[r2SCAN+rVV10] CdBiO₂Br in I4mm, tetragonal: density = 7.66 g/cm³, energy above competing phases = 46 meV/atom, cohesive energy = 3.45 eV/atom
[r2SCAN+rVV10] iron tellurate in P2₁, monoclinic: net moment = 0.00 μB per atom
[r²SCAN] Ba2CaGa6 in P6/mmm: density = 5.08 g/cm³, cohesive energy = 3.15 eV/atom, states at Fermi level = 0.54 per eV per atom
[r2SCAN+D4] CdSeO₃·H₂O in Ama2, orthorhombic: density = 4.35 g/cm³, energy above competing phases = 12 meV/atom [expt.: CdSeO3(H2O) (orthorhombic): density = 4.355 g/cm³ (calculated from X-ray cell)]
[r²SCAN] LaCeNi2P2 in P-3m1: bulk modulus = 110 GPa
[r²SCAN] YMo2Si2C in P4/mmm: shear modulus = 88.4 GPa, Young's modulus = 229 GPa
[r2SCANh] Sc₃AlO₆ (scandium aluminum oxide) in R3, rhombohedral: net moment = 0.00 μB per atom
[GGA-PBE] Sc2Nb3Si4 in P21/c: net moment = 0.00 μB per atom
[r²SCAN] Mn₄Co₂GaGe (manganese cobalt gallium germanide) in C2, monoclinic: energy of formation = -0.14 eV per atom
[HSE] vanadium(III) oxyhydroxide in Pmn2₁, orthorhombic: band gap by HSE06 = 1.84 eV
[r²SCAN] Gd₂Pd₂O₅ (gadolinium palladium oxide) in P4₂/m, tetragonal: computed band gap = 1.53 eV
[r²SCAN] Sc-Pt-Sn compound Sc₂Pt₂Sn in P4/mbm, tetragonal: energy of formation = -1.16 eV per atom